Computed values

When the (100) surface of barium vanadium oxide Ba$_3$VO$_5$ in I4/mcm is calculated with r2SCAN+U+rVV10, the work function φ is 2.11 eV.
When ScSiTe3 in P-31m is calculated with r2SCAN+rVV10, the E$_{form}$ is -0.80 eV atom⁻¹.